Measurements on ZnSiAs2 (I-42d) find a thermal conductivity of 14 W/(m K) (298 K). At the Boltzmann equation in r2SCAN level, chalcopyrite ZnSiAs<sub>2</sub> shows a share of the lattice thermal conductivity that is tunnelling between modes at 300 K by the Boltzmann equation in r2SCAN of 1.00 %, a ratio of the best direction's lattice thermal conductivity to the worst's at 300 K by the Boltzmann equation in r2SCAN of 1.08, a lattice thermal conductivity in its worst direction at 300 K by the Boltzmann equation in r2SCAN of 20.90 W/(m K), a mean width of the phonons, as a share of their frequency, at 300 K by the Boltzmann equation in r2SCAN of 0.50 % and a mean lattice thermal conductivity in r2SCAN at 300 K of 22.0 W/(m K).
At the Boltzmann equation in r2SCAN level, orthorhombic In<sub>2</sub>PbO<sub>5</sub> (space group Cmcm) shows a share of the lattice thermal conductivity that is tunnelling between modes at 300 K by the Boltzmann equation in r2SCAN of 9.11 %, a ratio of the best direction's lattice thermal conductivity to the worst's at 300 K by the Boltzmann equation in r2SCAN of 1.39, a mean width of the phonons, as a share of their frequency, at 300 K by the Boltzmann equation in r2SCAN of 4.32 % and a mean lattice thermal conductivity at 300 K by the Boltzmann equation in r2SCAN of 3.95 W/(m K).
At the Boltzmann equation in r2SCAN+rVV10 level, tetragonal GaCd<sub>2</sub>CuTe<sub>4</sub> (space group I-42m) shows a share of the lattice thermal conductivity that is tunnelling between modes at 300 K by the Boltzmann equation in r2SCAN of 2.36 %, a ratio of the best direction's lattice thermal conductivity to the worst's at 300 K by the Boltzmann equation in r2SCAN of 1.19, a lattice thermal conductivity in its worst direction at 300 K by the Boltzmann equation in r2SCAN of 3.80 W/(m K), a mean width of the phonons, as a share of their frequency, at 300 K by the Boltzmann equation in r2SCAN of 1.83 % and a mean lattice thermal conductivity at 300 K by the Boltzmann equation in r2SCAN of 4.29 W/(m K).
According to Boltzmann equation in r2SCAN, monoclinic BiLaO<sub>4</sub> (space group C2/c) has a share of the lattice thermal conductivity that is tunnelling between modes at 300 K by the Boltzmann equation in r2SCAN of 7.08 %, a ratio of the best direction's lattice thermal conductivity to the worst's at 300 K by the Boltzmann equation in r2SCAN of 1.46, a lattice thermal conductivity in its worst direction at 300 K by the Boltzmann equation in r2SCAN of 3.71 W/(m K), a mean width of the phonons, as a share of their frequency, at 300 K by the Boltzmann equation in r2SCAN of 2.42 % and a mean lattice thermal conductivity at 300 K by the Boltzmann equation in r2SCAN of 4.36 W/(m K).
According to Boltzmann equation in r2SCAN+rVV10, tetragonal GaBe<sub>2</sub>CuTe<sub>4</sub> (space group I-42m) has a share of the lattice thermal conductivity that is tunnelling between modes at 300 K by the Boltzmann equation in r2SCAN of 0.32 %, a ratio of the best direction's lattice thermal conductivity to the worst's at 300 K by the Boltzmann equation in r2SCAN of 1.19, a lattice thermal conductivity in its worst direction at 300 K by the Boltzmann equation in r2SCAN of 18.94 W/(m K), a mean width of the phonons, as a share of their frequency, at 300 K by the Boltzmann equation in r2SCAN of 0.64 % and a mean lattice thermal conductivity in r2SCAN with dispersion forces at 300 K of 21.4 W/(m K).
According to Boltzmann equation in r2SCAN, orthorhombic Al<sub>2</sub>InN<sub>3</sub> (space group Cmc2<sub>1</sub>) has a share of the lattice thermal conductivity that is tunnelling between modes at 300 K by the Boltzmann equation in r2SCAN of 0.00 %, a ratio of the best direction's lattice thermal conductivity to the worst's at 300 K by the Boltzmann equation in r2SCAN of 1.07, a lattice thermal conductivity in its worst direction at 300 K by the Boltzmann equation in r2SCAN of 61.09 W/(m K), a mean width of the phonons, as a share of their frequency, at 300 K by the Boltzmann equation in r2SCAN of 0.40 % and a mean lattice thermal conductivity in r2SCAN at 300 K of 63.7 W/(m K).
According to Boltzmann equation in r2SCAN, In2Ti2O7 (space group C2/m) has a share of the lattice thermal conductivity that is tunnelling between modes at 300 K by the Boltzmann equation in r2SCAN of 6.47 %, a ratio of the best direction's lattice thermal conductivity to the worst's at 300 K by the Boltzmann equation in r2SCAN of 1.12, a lattice thermal conductivity in its worst direction at 300 K by the Boltzmann equation in r2SCAN of 5.81 W/(m K), a mean width of the phonons, as a share of their frequency, at 300 K by the Boltzmann equation in r2SCAN of 3.15 % and a mean lattice thermal conductivity in r2SCAN at 300 K of 6.13 W/(m K).
Experimentally, CdS (wurtzite, P63mc) has a thermal conductivity of 0.16 W/(cm K) (298 K). According to Boltzmann equation in r2SCAN+rVV10, zinc-blende CdS (space group F-43m) has a share of the lattice thermal conductivity that is tunnelling between modes at 300 K by the Boltzmann equation in r2SCAN of 1.00 %, a ratio of the best direction's lattice thermal conductivity to the worst's at 300 K by the Boltzmann equation in r2SCAN of 1.00, a lattice thermal conductivity in its worst direction at 300 K by the Boltzmann equation in r2SCAN of 12.69 W/(m K), a mean width of the phonons, as a share of their frequency, at 300 K by the Boltzmann equation in r2SCAN of 0.90 % and a mean lattice thermal conductivity in r2SCAN with dispersion forces at 300 K of 12.69 W/(m K).
At the Boltzmann equation in r2SCAN level, trigonal CeLi<sub>2</sub>As<sub>2</sub> (space group P-3m1) shows a share of the lattice thermal conductivity that is tunnelling between modes at 300 K by the Boltzmann equation in r2SCAN of 0.48 %, a ratio of the best direction's lattice thermal conductivity to the worst's at 300 K by the Boltzmann equation in r2SCAN of 1.97, a lattice thermal conductivity in its worst direction at 300 K by the Boltzmann equation in r2SCAN of 7.04 W/(m K), a mean width of the phonons, as a share of their frequency, in r2SCAN at 300 K of 0.9 % and a mean lattice thermal conductivity in r2SCAN at 300 K of 11.59 W/(m K).
At the Boltzmann equation in r2SCAN level, rhombohedral Sc<sub>2</sub>GeTe (space group R-3m) shows a share of the lattice thermal conductivity that is tunnelling between modes at 300 K by the Boltzmann equation in r2SCAN of 0.98 % and a mean width of the phonons, as a share of their frequency, at 300 K by the Boltzmann equation in r2SCAN of 0.83 %.
At the Boltzmann equation in r2SCAN level, orthorhombic KYSe<sub>2</sub>O<sub>6</sub> (space group Pnma) shows a share of the lattice thermal conductivity that is tunnelling between modes at 300 K by the Boltzmann equation in r2SCAN of 38.35 %, a ratio of the best direction's lattice thermal conductivity to the worst's at 300 K by the Boltzmann equation in r2SCAN of 2.21, a lattice thermal conductivity in r2SCAN at 300 K in the worst direction of 0.75 W/(m K), a mean width of the phonons, as a share of their frequency, at 300 K by the Boltzmann equation in r2SCAN of 5.45 % and a mean lattice thermal conductivity at 300 K by the Boltzmann equation in r2SCAN of 1.09 W/(m K).
According to Boltzmann equation in r2SCAN, cubic ZrAg<sub>3</sub>Te<sub>4</sub> (space group P-43m) has a share of the lattice thermal conductivity that is tunnelling between modes at 300 K by the Boltzmann equation in r2SCAN of 5.59 % and a mean width of the phonons, as a share of their frequency, in r2SCAN at 300 K of 4.0 %.
According to Boltzmann equation in r2SCAN, CuZn2AlTe4 (space group I-42m) has a share of the lattice thermal conductivity that is tunnelling between modes at 300 K by the Boltzmann equation in r2SCAN of 0.90 %, a ratio of the best direction's lattice thermal conductivity to the worst's at 300 K by the Boltzmann equation in r2SCAN of 1.01, a lattice thermal conductivity in its worst direction at 300 K by the Boltzmann equation in r2SCAN of 11.22 W/(m K), a mean width of the phonons, as a share of their frequency, at 300 K by the Boltzmann equation in r2SCAN of 1.04 % and a mean lattice thermal conductivity at 300 K by the Boltzmann equation in r2SCAN of 11.26 W/(m K).
According to Boltzmann equation in r2SCAN+rVV10, trigonal ordered CdTe<sub>0.5</sub>S<sub>0.5</sub> (space group P3m1) has a share of the lattice thermal conductivity that is tunnelling between modes at 300 K by the Boltzmann equation in r2SCAN of 1.29 %, a ratio of the best direction's lattice thermal conductivity to the worst's at 300 K by the Boltzmann equation in r2SCAN of 1.32, a lattice thermal conductivity in its worst direction at 300 K by the Boltzmann equation in r2SCAN of 3.06 W/(m K), a mean width of the phonons, as a share of their frequency, at 300 K by the Boltzmann equation in r2SCAN of 2.39 % and a mean lattice thermal conductivity at 300 K by the Boltzmann equation in r2SCAN of 3.72 W/(m K).
According to Boltzmann equation in r2SCAN, hexagonal AlDyCO (space group P6<sub>3</sub>mc) has a share of the lattice thermal conductivity that is tunnelling between modes at 300 K by the Boltzmann equation in r2SCAN of 0.99 %, a ratio of the best direction's lattice thermal conductivity to the worst's at 300 K by the Boltzmann equation in r2SCAN of 1.06, a lattice thermal conductivity in its worst direction at 300 K by the Boltzmann equation in r2SCAN of 17.17 W/(m K), a mean width of the phonons, as a share of their frequency, at 300 K by the Boltzmann equation in r2SCAN of 1.30 %, a mean lattice thermal conductivity at 300 K by the Boltzmann equation in r2SCAN of 17.90 W/(m K) and a mean lattice thermal conductivity in r2SCAN at 300 K in grains of 20 nm of 5.06 W/(m K).
At the Boltzmann equation in r2SCAN level, Ca2(O2)F2 (space group C2/m) shows a share of the lattice thermal conductivity that is tunnelling between modes at 300 K by the Boltzmann equation in r2SCAN of 4.34 %, a ratio of the lattice thermal conductivity in r2SCAN at 300 K in the best direction to that in the worst of 1.27, a lattice thermal conductivity in r2SCAN at 300 K in the worst direction of 8.25 W/(m K), a mean width of the phonons, as a share of their frequency, in r2SCAN at 300 K of 1.9 % and a mean lattice thermal conductivity at 300 K by the Boltzmann equation in r2SCAN of 9.50 W/(m K).